DFT results

Calculations on a pair made of a silicon-on-hafnium substitution and a nitrogen-on-oxygen substitution in HZO (space group #7) (polar orthorhombic phase, Hf and Zr in alternate (001) planes, charge +3, on the O site with 2 Hf at 2.04 to 2.13 Å and 1 Zr at 2.17 Å, atom: N with 2 O at 1.46 to 1.47 Å and 1 Si at 1.81 Å, part of the defect) with r2SCAN meta-GGA yield a ground-state q_Bader(N) of -0.39 e.

With LDA on r2SCAN+rVV10 geometries, we obtain for a short-circuited TiN(111)/Al₀.₆₇Sc₀.₃₃N(0001)/TiN(111) capacitor with a wurtzite film and Ti-terminated electrodes (8 cation planes thick, ordered alloy with zigzag chains of the minority cation, rock-salt TiN strained to the film, abrupt single-domain model, Ta replacing the metal in the electrode's first plane at the top interface, P pointing away from the top interface) (remark: not checked against measurements; the electrode is strained by up to 5.6%; an electrode reconstructed) an out-of-plane electric field in the film (negative when opposite to the polarization) of 5.2 MV/cm.